Computed values

| formula | symmetry | case | method | remark | result | observed |
|---|---|---|---|---|---|---|
| orthorhombic Fe3Co | Cmmm, #65 | (010)-oriented surface, 7.9 Å thick | GGA-PBEsol | - | mean NN distance 2.393 Å; slab thickness between the outermost nuclei 5.999 Å; shortest interatomic distance 2.340 Å | - |
| In2AlN2P | P3m1 | - | AM05 | - | DOS within ~0.4 eV of EF 0.070 states/eV per atom | - |
| trigonal Mg3Li2Au | P-3m1, #164 | (10-10)-oriented surface, 8.0 Å thick | SevenNet-0 (machine-learned potential) | - | surface energy per unit area 0.6 J m⁻² | - |
| Cu2AlN2I | I-4m2 | (100) surface, 5.7 Å film | GGA-PBE | - | mean NN distance 2.079 Å; slab thickness between the outermost nuclei 4.062 Å; shortest interatomic distance 1.894 Å | - |
| SiO2 | Pna21 | - | GGA-PBEsol | doubtful: it includes the strain energy of another functional's geometry | formation enthalpy -2.9 eV/atom | SiO2 (phase not stated): formation enthalpy -911 kJ/mol (298 K, crystalline) |
| tetragonal ordered Al0.5In0.5 | P4/mmm, #123 | substitutional Pb impurity at the In site (PbIn), on 1 of 16 sublattice sites | r²SCAN | doubtful | ΔE_sub 0.3 eV | - |
| Janus PtSSe | - | - | PBE+D3(BJ) | - | average volume per atom 18 Å^3/atom | - |
| SnSe | - | (110)-oriented film, thickness ≈ 11 Å, S substituted for the outermost Se | HSE | doubtful: the k-mesh, or the interpolation on it, may be too coarse | work function Φ 4.0 eV | - |
| cubic ZnCdIn4O8 | F-43m, #216 | - | LDA | doubtful: it includes the strain energy of another functional's geometry | formation enthalpy -1.7 eV/atom | - |
| cubic Ag3Pd | Pm-3m, #221 | (111)-oriented surface, 7.1 Å thick | RPBE | - | work function Φ 4.3 eV | - |
| NbWC | P3m1 | - | GGA-PBEsol | - | bulk modulus B0 283 GPa | - |
| β-Ga2O3 | - | (110)-oriented surface, 12.0 Å thick | PBE0@PBE | doubtful: the cells may differ in a second way, such as a distortion that only some of them made, so their differences needn't come from the stated change | computed VBM–CBM gap 4.2 eV | bulk Ga2O3 (monoclinic, C2/m): band gap 4.9 eV |
| monoclinic Ti2Si2N4SO | Cm, #8 | - | SevenNet-0+D3(BJ) (machine-learned potential) | - | average volume per atom 13 Å^3/atom | - |
| monoclinic NbW2S5Se | Cm, #8 | - | PBE+D3(BJ) | - | a-axis lattice constant 12.13 Å; lattice parameter b 3.228 Å; lattice parameter c 9.576 Å; mass density 7.151 g/cc; mean NN distance 2.426 Å; lattice parameter β (conventional cell) 119.9 ° | - |
| trigonal Ga3Al3P2As4 | P3m1, #156 | substitutional Sn impurity at the Al site (SnAl) (next to 1 As and 3 P), on 1 of 9 sublattice sites | GGA-PBEsol | - | a-axis lattice constant 3.987 Å; lattice parameter c 19.50 Å; average distance from the dopant site to its 4 nearest neighbors 2.597 Å; relative variation of the volume per atom 2.009 % | - |
| cubic CsRbGeF6 | F-43m, #216 | (110)-oriented surface, 12.7 Å thick | GGA-PBE | - | mean NN distance 2.104 Å; slab thickness between the outermost nuclei 11.78 Å; shortest interatomic distance 1.819 Å | - |
| trigonal ordered Cd0.75Zn0.25S | P3m1, #156 | neutral interstitial Zn (Zn_{i}), -2.4% biaxial strain in the (0001) plane of the ordered structure, 32-atom supercell | HSE06@PBE | - | computed largest energy gap near the Fermi level 0.821 eV; computed gap between the highest occupied and lowest unoccupied levels 0.821 eV | - |
| orthorhombic LiTi2O4 | Imm2, #44 | (010)-oriented surface, 4.0 Å thick | r²SCAN+D3(BJ) | - | work function Φ 2.4 eV | - |
| monoclinic ordered ZnS0.6Se0.4 | Cm, #8 | neutral vacant S site (VS) (site 3 of 3), 30 atoms/cell | GGA-PBEsol | - | average outward breathing displacement of the defect's nearest neighbours -0.229 Å; maximum host-atom displacement Δr_max 0.666 Å | - |
| monoclinic Al4BAs5 | Cm, #8 | neutral vacant As site (VAs) (site 3 of 5), 30 atoms/cell | MS2 | - | computed gap between the highest occupied and lowest unoccupied levels 0.018 eV | - |
| monoclinic Pb8SSe3Te4 | C2/m, #12 | - | PET-MAD-S 1.6 (machine-learned potential) | - | polycrystalline shear modulus in the Voigt-Reuss-Hill approximation 21.52 GPa; modulus of elasticity (Hill average) 55.44 GPa; VRH Poisson's ratio 0.288 | - |
| rhombohedral GeSb2Te4 | R-3m, #166 | - | PET-MAD-S 1.6 (machine-learned potential) | - | formation enthalpy 0.0 eV/atom | formation enthalpy -79.14 kJ/mol, or -0.1172 eV/atom (layered tetradymite-like, 298 K, silver-saturated, extrapolated from 455-505 K, EMF of galvanic cells) |
| Mo3ReS5Te3 | Pm | - | LDA | doubtful | DOS within ~0.4 eV of EF 0.340 states/eV per atom | - |
| rhombohedral InAlPAs | R3m, #160 | substitutional Se impurity at the As site (SeAs), on 1 of 7 sublattice sites | LAK | doubtful: it includes the strain energy of another functional's geometry | ΔE_sub 0.9 eV | - |